r²SCAN gives Sc4Ni3Au (space group R-3m) an absorption cross section per unit volume of a small sphere in water from 400 to 700 nm of 22 μm²/μm³ and an absorption cross section per unit volume of a small sphere in water from 700 to 1350 nm of 10 μm²/μm³. r²SCAN gives monoclinic La-Au-Zn compound LaAuZn11 (space group C2/m, No. 12) an ε_1 at 633 nm of -12 and an imaginary permittivity ε″ at 633 nm of 33. r²SCAN gives monoclinic Ir-Cu-Ga compound Ir5CuGa6 (space group P2/m, No. 10) a N(E_F) including spin-orbit coupling of 0.26 per eV per atom. r²SCAN predicts that tetragonal V-Mo-Ru compound V4MoRu (space group P4/mmm, No. 123) has a Bader volume averaged over V sites of 11.3 Å3, a Bader volume averaged over Mo sites of 17.5 Å3 and a Bader volume averaged over Ru sites of 18.4 Å3. r²SCAN gives Zr4SnSb7 (space group Pm) a nearest-neighbour Sn–Sb distance of 2.91 Å, a shortest Sb–Sb bond length of 2.94 Å, a nearest-neighbour Zr–Sb distance of 2.94 Å and a nearest-neighbour Zr–Sn distance of 2.97 Å. r2SCAN+rVV10 predicts that tetragonal Sr-Rh-Pd-Bi compound Sr2RhPd3Bi4 (space group P-4m2, No. 115) has a Sr 4d contribution to N(E_F) in states per eV per Sr atom of 0.45, a Rh 4d contribution to N(E_F) in states per eV per Rh atom of 1.08, a Pd 4d contribution to N(E_F) in states per eV per Pd atom of 0.29, a Bi 6s contribution to N(E_F) in states per eV per Bi atom of 0.049 and a Bi 6p contribution to N(E_F) in states per eV per Bi atom of 0.55. r²SCAN gives rhombohedral Co2ZnC (cobalt zinc carbide) (space group R3m, No. 160) a nearest-neighbour Co–C distance of 1.88 Å and a nearest-neighbour Co–Zn distance of 2.58 Å. r2SCAN+rVV10 shifted to the HSE06 gap gives rhombohedral CsRb2Ag3P2 (cesium rubidium silver phosphide) (space group R-3m, No. 166) a n_∞ of 2.62, a high-frequency dielectric constant ε_∞ of 6.88, a n(589 nm) of 3.22, a static electronic birefringence of 0.088, a double refraction for 589 nm light of 0.353 and a direct-transition absorption onset at α = 1 × 10⁴ cm⁻¹ of 1.95 eV. r²SCAN gives monoclinic Er2CoGe2 (erbium cobalt germanide) (space group C2/m, No. 12) an average volume per atom of 19.1 Å3/atom. r²SCAN gives CoSn2 (space group Fm-3m) a CIE L* of 80, a redness (a*) of -7, a CIELAB b* of 14 and a C* value in CIELAB color space of 16. r²SCAN gives orthorhombic SrFe2PN (space group Cmcm, No. 63) a ρλ along the worst axis of 241 ×10⁻¹⁶ Ω m². r2SCAN+rVV10 gives monoclinic CsNaInI3 (cesium sodium indium iodide) (space group P2_1/m, No. 11) a main component V_zz of the EFG tensor at Cs of -3.30 ×10²¹ V/m², a Cs-site field-gradient asymmetry parameter of 0.55, a Cs NQCC (absolute value) of 0.273 MHz, a maximum cesium nuclear quadrupole resonance (NQR) frequency of 0.057 MHz, a main component V_zz of the EFG tensor at Na of -0.24 ×10²¹ V/m² and a Na-site field-gradient asymmetry parameter of 0.68. r2SCAN+SOC predicts that PtGeSe3 (space group C2/m) has an electronic band gap at the r2SCAN+SOC level of 0.81 eV. r2SCAN+rVV10 predicts that orthorhombic MnSn2SbSe5 (space group Cmc2_1, No. 36) has an average volume per atom of 25.6 Å3/atom. r2SCAN+rVV10 predicts that C12H8Cl2CoN4S2 (space group P-1) has an average QTAIM charge of Co of 1.25 e, an average QTAIM charge of C of 0.29 e, an average QTAIM charge of N of -1.37 e, an average QTAIM charge of H of 0.10 e, an average QTAIM charge of S of 0.20 e and an average QTAIM charge of Cl of -0.22 e. r²SCAN gives YMn2Si2C (space group P4/mmm) an average QTAIM charge of Y of 1.71 e, an average QTAIM charge of Mn of 0.57 e, an average QTAIM charge of Si of -0.71 e and an average QTAIM charge of C of -1.43 e. r2SCAN+U+rVV10 gives NaMnIn2Cl5 (space group Cmc21) a ΔE to next VB (same spin) of 0.00 eV. r2SCAN+U predicts that rhombohedral Mn2Sn(PO4)3 (space group R-3c, No. 167) has a crystal density of 3.81 g/cm3. r²SCAN predicts that cubic Mg-Pd-Pt compound Mg2PdPt (space group Fm-3m, No. 225) has a Pd 4d contribution to N(E_F) in states per eV per Pd atom of 0.24 and a Pt 5d contribution to N(E_F) in states per eV per Pt atom of 0.20. r2SCAN shifted to the HSE06 gap predicts that monoclinic BaScBSe4 (space group P2_1/m, No. 11) has a calculated absorption edge offset above E_g of 0.44 eV, a direct-transition absorption onset at α = 10 × 10⁴ cm⁻¹ of 3.17 eV, a direct absorption coefficient at 589 nm of 0.49 per μm and a maximum theoretical PV efficiency for a 0.5-micrometer-thick absorber (direct absorption only) of 14.8 %. r2SCAN+U gives Ruddlesden-Popper Ca2MnO4 (space group I4_1/acd, No. 142) an average QTAIM charge of Ca of 1.58 e, an average QTAIM charge of Mn of 2.01 e and an average QTAIM charge of O of -1.29 e. r²SCAN gives monoclinic ZrTiN (zirconium titanium nitride) (space group C2/m, No. 12) a B_0 of 165 GPa. r²SCAN predicts that Zr10WSb5 (space group I422) has a main component V_zz of the EFG tensor at W of 16.8 ×10²¹ V/m² and a W-site field-gradient asymmetry parameter of 0.00. r²SCAN gives rhombohedral Mg-Pd-Cu-Ag compound Mg4Pd2CuAg (space group R-3m, No. 166) an average QTAIM charge of Mg of 1.57 e, an average QTAIM charge of Pd of -1.92 e, an average QTAIM charge of Cu of -1.20 e and an average QTAIM charge of Ag of -1.26 e.